Computed values

At the r2SCAN+rVV10 level, the reaction [C4H9S]* + SiH2I2 → I* + [C4H9S]SiH2I* at a full inhibitor layer of butanethiol (bound by BuSH → C4H9S* + ½ H2; 5.6 per nm²), less one molecule per cell, on TiN (100), bare (cell footprint 1.78 nm²) (remark: other bonds change too; the reference layer relaxed to a lower form) shows a transition-state Bader charge of the reacting Ti atom of 1.86 e, a transition-state Bader charge of the reacting S atom of -0.56 e, a transition-state Bader charge of the reacting Si atom of 2.35 e and a transition-state Bader charge of the reacting I atom of -0.51 e.